{"compound": "bare, unpassivated NiSi(010) (space group No. 62, Pnma setting, b shortest)", "system": "surface Si atom (bonded to H, 4 Ni and Si; 0.2 Å above the adsorbate-free surface's top heavy atom) beside adsorbed atomic H, coverage 0.89 × 10¹⁴ cm⁻²", "method": "PBEsol ΔSCF on r2SCAN+rVV10 geometries", "remark": "its lab check passed, but had no case like this; the thin slab distorts; the surface is metastable, as it has a lower form", "Si 2p3/2 core-electron binding energy (CEBE) from EF on a scale anchored to one measured line [eV]": 99.35, "silicon 2p3/2 core-electron binding energy shift (ΔCEBE) from the same level in the substrate [eV]": -0.41}
{"compound": "AlPt", "space_group": "P213", "system": "isolated [111] wire in vacuum, 1.09 nm in diameter,, 54-atom Al27Pt27 repeat unit", "method": "DFT (r2SCAN)", "remark": "this method missed its lab check on elements' work functions; partly reconstructed from the ideal cut", "work function [eV]": 4.44}
{"compound": "amorphous indium zinc oxide (In:Zn = 1:5 in atomic ratio) with interstitial hydrogen", "system": "Fermi level at the conduction band edge, relative to ½H2", "method": "DFT (r2SCAN)", "remark": "a learned potential made the glass; not checked against measurements; some of its traps are shallow in r2SCAN, and may ionise in a larger cell", "formation energy standard deviation among defect sites, charge -1 [eV]": 0.39}
{"compound": "elementary step RuO(acac)* → RuO* + acac* over the Ru(10-11) slab", "system": "acac: acetylacetonate", "method": "rev-vdW-DF2", "remark": "this method missed its lab check; DFT didn't follow the whole path", "transition-state energy relative to the adsorbed reactant [eV]": 1.09}
{"compound": "Al4W", "space_group": "Cm", "system": "r2SCAN-optimized geometry with lattice parameters c < a < b", "method": "DFT (PBEsol)", "product of bulk resistivity and electron mean free path ρ0λ (constant λ, conductivity averaged over directions) [×10⁻¹⁶ Ω m²]": 34.3}
{"compound": "α-GaN", "system": "V_Ga center, charge -2, spin 1/2, about Cs symmetry, nucleus: Ga with 4 N at 1.95 to 1.96 Å, 3.49 Å from the atom with the most spin", "method": "DD-PBE0 on HSE06 geometries", "nuclear quadrupole coupling constant (NQCC) of gallium-69 [MHz]": 2.26, "site spin magnetisation (Voronoi-cell integration) [electrons]": -0.001}
{"compound": "the aqueous cleavage of the Ge-H bond of Ge(GeH3)(OH)2-H (a cluster model of germanium) by OH⁻", "system": "3 further explicit waters, etchant at 1 mol/L, associative path", "method": "ωB97M-V/C-PCM//B3LYP-D4", "remark": "this method missed its lab check; ωB97M-V's barriers for Ge and SiGe are far above those from measured etch rates", "overall free-energy barrier ΔG‡ (25 °C, largest climb from the reactants or any earlier minimum) [kJ mol⁻¹]": 83.3, "log10(k_Eyring/s⁻¹) per bond at 25 °C with 1 mol/L etchant": -1.8}
{"compound": "bare CoSi2(111), ending in a Si-Co-Si trilayer", "system": "Ti atom (bonded to 4 N, and to Co of the surface) of intact adsorbed Ti(NMe2)4, coverage 0.91 per nm²", "method": "PBEsol ΔSCF on r2SCAN+rVV10 geometries", "remark": "its lab check passed, but had no case like this; its calibration, in a metal, may not carry over; less sure for a transition metal in a compound", "Ti 2p3/2 core-electron binding energy (CEBE) from EF on a scale anchored to one measured line [eV]": 455.18}
{"compound": "amorphous SiO2", "system": "reaction Si-O + HBr → Si-Br + H-O of one molecule with one Si-O bond, at one 1.6 Å bond picked as typical, with the attacked Si bonded to 4 O, and the leaving O to 2 Si at an angle of 165° to the bond", "method": "PBE0-D3(BJ) on r2SCAN+rVV10 geometries", "remark": "barely checked against measurements; a learned potential made the glass; probably about 0.2 eV too low, to judge by coupled cluster on molecules; the attacked bond doesn't fully break", "relative TS energy ΔETS (w.r.t. the gas-phase reactant and guest-free glass) [eV]": 1.74, "reaction barrier measured from the molecule's most stable state beside the bond [eV]": 2.20}
{"compound": "bare (110) face of tungsten", "system": "reaction MoCl5 → MoCl4* + Cl* at a full inhibitor layer of bis(dimethylamino)dimethylsilane (bound by SiMe2(NMe2)2 → SiC4H12N* + C2H6N*; 1.3 per nm²), less one molecule per cell,, 1.48 nm² slab cell, gas phase at 10 Pa", "method": "transition-state theory on rev-vdW-DF2//r2SCAN+rVV10", "remark": "not checked against measurements; with estimated vibrations", "log10 k_fwd (k_fwd in s⁻¹, adsorbed reactant) at 400 °C": 9.6}
{"compound": "wurtzite Ga0.75Sc0.25N with Y on 12.5% of the cation sites", "system": "stress-free, one quasi-random Ga30Sc12Y6N48 cell", "method": "r2SCAN+rVV10", "effective coordination number (ECN) of Ga": 4.0, "average bond length lav of Ga [Å]": 1.965, "effective coordination number (ECN) of Y": 4.1, "average bond length lav of Y [Å]": 2.225, "effective coordination number (ECN) of Sc": 4.0, "average bond length lav of Sc [Å]": 2.090}
{"compound": "W_4/ML-MoSe2 (ML = monolayer)", "method": "r2SCAN+rVV10", "remark": "this method missed its lab check; reactions weren't searched for, so a lower one may exist", "energy of the surface-bond-breaking configuration relative to the lowest-energy intact configuration [eV]": -1.13}